Simulation summary

Within r²SCAN+rVV10, the band of the torsion of OH bonded to Si (mixed with the motion of the slab's own bonds; the lower in wavenumber of 2 such; one mode per cell) at the reacting site after the step O-H* + SiMe3(NC4H8) → O-SiMe2(NC4H8)* + CH4 on amorphous SiO2 surface model (OH coverage = 4.1 nm⁻²) (1.5 nm² supercell) (remark: not checked against measurements; one small patch, and a learned potential made the glass; the product may have lower forms; less sure, as it couples to atoms that were held) is found to have an infrared intensity I⊥ (per cell, field perpendicular to the surface plane) of 0.0 km/mol.